formula; symmetry; case; functional; remark; ionisation energy [eV]
ClSbSe; P3m1, No. 156; freestanding sheet, 2 layers thick; r2SCAN+D3(BJ); doubtful; 5.2